Calculated properties

formula & space group & functional & calculated absorption onset energy minus bandgap [eV] & direct optical absorption onset E$_{onset}$ at 10 μm⁻¹ [eV] & absorption coefficient at 589 nm from direct transitions [per μm] & ideal solar cell efficiency for a 0.5 μm thick absorber with direct absorption only [%] \\
\hline
CoGeTe & Pbca & r2SCAN shifted to the HSE06 gap & 0.30 & 1.59 & 37 & 20.6 \\